First-principles data

compound, space group, system, functional, remark, max. atomic spin moment m_s [μB]
titanium selenide Ti3Se4, "C2/m, monoclinic", -, r2SCAN-L, doubtful, 0.551
Cr2OSBr2, "Pmmn, orthorhombic", at 1 GPa, HSE06 hybrid DFT, -, 2.788